Computed values

With DFT (PBEsol), we obtain for a defect pair of a substitutional C dopant and a substitutional S dopant in Ge (at the measured lattice, charge +1, C3v symmetry, local vibrational mode: the highest of 2, 2-fold degenerate) an ω_harm (64-site cell, 1 k-point) of 658 cm⁻¹. Calculations on a defect pair of a S-for-O substitution and a Si vacancy defect in α-quartz O2Si [P3221] (charge 0, C1 symmetry, local vibrational mode: the 2nd highest of 2, mostly of atoms other than the defect's S, in a phonon gap) with r2SCAN meta-GGA (remark: its lab check passed, but had no case like this; the defect's name may not fit its relaxed structure) yield a harmonic frequency ω of 923 cm⁻¹ and a harmonic wavenumber ω for the ³⁴S-labeled defect (³⁴S replacing its own ³²S) of 921 cm⁻¹. Calculations on a defect pair of a Sr-for-Hf substitution and a H interstitial in HfO2 [Pca21] (charge -1, C1 symmetry, local vibrational mode: the 2nd highest of 3, a bend or wag of H across its bond to O) with RPBE at r2SCAN's lattice (remark: the structure may be metastable in r2SCAN) yield a harmonic frequency ω of 953 cm⁻¹. With HSE06 hybrid DFT, we obtain for a defect pair of a Cl-for-S substitution and an O-for-S substitution in molybdenite (MoS2) [P63/mmc] (2H polytype, at the measured lattice, charge 0, Cs symmetry, local vibrational mode: the highest of 3, mainly a stretch of Mo-O) a harmonic frequency ω of 531 cm⁻¹. With r2SCAN+rVV10, we obtain for the band of the rock of CH3 bonded to N (mixed with the antisymmetric deformation of CH3 bonded to N; the highest in wavenumber of 3 such; 4 modes per cell) at the reacting site after the step Hf(NMe2)4 → Hf(NMe2)3* + NMe2* on clean Al(111) surface (cell area 1.1 nm²) (remark: such values missed their lab check in r2SCAN+rVV10; the product may have lower forms) an intensity-weighted band center in the harmonic approximation of 1266 cm⁻¹. Calculations on a loss peak (mostly the O-H stretch of OH bonded to Si) in the infrared difference spectrum (after less before, reacting groups only, field normal to the surface, 20 cm-1 line width) of the step O-H* + HfCl4 → O-HfCl3* + HCl on OH-functionalized Si(111) surface with one group bonded to each top-layer Si (cell area 1.2 nm²) with r2SCAN+rVV10 (remark: an idealized termination; the product may have lower forms) yield a harmonic frequency ω of 3766 cm⁻¹. Calculations on a defect pair of a Li-for-Ga substitution and a Mn-for-Ga substitution in GaN (charge -1, Cs symmetry, local vibrational mode: the 6th highest of 7, mostly of atoms other than the defect's Li, in a phonon gap) with r2SCAN meta-GGA (remark: its lab check passed, but had no case like this) yield a harmonic frequency ω of 403 cm⁻¹ and a harmonic vibrational frequency with one ¹⁴N atom 2.19 Å from the defect's Li replaced by ¹⁵N of 394 cm⁻¹. With DFT (PBEsol), we obtain for the band of the in-plane vibration of H bonded to three Rh (the higher in wavenumber of 2 such; one mode per cell) at the reacting site before the step Br* + H* → HBr (earlier: HBr dissociates at a bond to H) on bare Rh(111) (1.0 nm² cell) (remark: such values missed their lab check in r2SCAN+rVV10) a harmonic frequency ω of 825 cm⁻¹. Calculations on the band of the O-H stretch of hydrogen-bonded OH bonded to Ga and In (the higher in wavenumber of 2 such; one mode per cell) at the reacting site before the step O-H* + O-SiH2(NEt2)* → (O)2SiH2* + HNEt2 (earlier: SiH2(NEt2)2 binds at O-H and loses NEt2 as HNEt2) on a-InGaZnO4 with 6.9 surface OH sites per nm² (cell area 1.2 nm²) with rev-vdW-DF2 (remark: such values missed their lab check in r2SCAN+rVV10; one small patch, and a learned potential made the glass) yield a harmonic frequency ω of 3257 cm⁻¹. Calculations on the band of the rock of NH2 bonded to Hf and Si (mixed with the twist of NH2 bonded to Hf and Si; one mode per cell) at the reacting site after the step N-H* + HfCl4 → N-HfCl3* + HCl on β-Si3N4(0001) with NH2 and NH coverages of 6.0 and 6.0 nm⁻² (cell area 1.5 nm²) with rev-vdW-DF2 (remark: such values missed their lab check in r2SCAN+rVV10; the product may have lower forms) yield a harmonic frequency ω of 831 cm⁻¹. With r2SCAN+rVV10, we obtain for the band of the antisymmetric N-C stretch of CH3 bonded to N (mixed with the rock of CH3 bonded to N; 3 modes per cell) at the reacting site after the step C-H* + Hf(NMe2)4 → C-Hf(NMe2)3* + HNMe2 on diamond(111), with one H on each top C atom (0.9 nm² cell) (remark: the product may have lower forms) an intensity-weighted band center in the harmonic approximation of 1159 cm⁻¹ and a ν̃_harm with H replaced by ²H of 1155 cm⁻¹. With DFT (PBEsol), we obtain for the band of the symmetric W-C stretch of C bonded to Mo, O and three W (mixed with the skeletal bend at C bonded to Mo, O and three W; the higher in wavenumber of 2 such; one mode per cell) at the reacting site after the step Mo(CO)6 → Mo(CO)5* + CO* on clean W(110) surface (cell area 1.1 nm²) (remark: such values missed their lab check in r2SCAN+rVV10; the product may have lower forms) a harmonic frequency ω of 577 cm⁻¹.